Computed values

## tetragonal WTeO6 (P4/mmm, #123)
PET-OMat-S (machine-learned potential) results
mean atomic volume: 14.2 Å3/atom

## rhombohedral HfTi2Nb2N5 (R3m, #160), uniaxially strained by -1% along [0001]
DFT-PBE results
⟨ε_⊥⟩: 0.302 %

## vacancy-ordered double perovskite K2SnBr6 (Fm-3m, #225), -0.8% isotropic strain within the (001) plane
DFT-PBEsol results
calculated bandgap energy: 0.97 eV

## CuTaS3 (Pnma), +1% biaxial strain in the (001) plane
DFT-PBEsol results
electron effective mass m*: 0.92 m0

## trigonal PbZnSSe (P3m1, #156), uniaxially strained by -1.5% along [1-100]
PBE+D3(BJ) results
remark: doubtful: the gap is so narrow that the bands may be inverted
harmonic mean of the directional hole effective masses: 0.327 m0

## GeSe2, sheet, under an in-plane biaxial strain of +3.2%
DFT-PBE results
remark: doubtful: the gap is so narrow that the bands may be crossed or inverted
calculated direct band gap: 0.466 eV

## rhombohedral Ge4S7Se (R3m, #160)
PET-OMAD-S (machine-learned potential) results
remark: without LO-TO splitting
highest phonon wavenumber at q = 0 (without LO–TO splitting): 351 cm-1

## NiAl2 (I4/mmm), +2.25% shear strain between [001] and [100]
DFT-PBEsol results
remark: without LO-TO splitting
highest phonon wavenumber at q = 0 (without LO–TO splitting): 453 cm-1

## HfV2C2Si (P3m1)
DFT-PBE results
mean atomic volume: 12.2 Å3/atom

## monoclinic TiSi2O6 (C2, #5), uniaxially strained by -0.8% along [010]
rigid-ion Morse (force field) results
mean atomic volume: 14.3 Å3/atom

## trigonal HgZnSe2 (P3m1, #156), -1% isotropic strain within the (0001) plane
DFT-PBE results
mean atomic volume: 26.7 Å3/atom

## monoclinic Ti3Mo4 (C2/m, #12)
SCAN results
D(E) averaged from about 0.2 eV below to about 0.2 eV above E_F: 1.070 states/eV per atom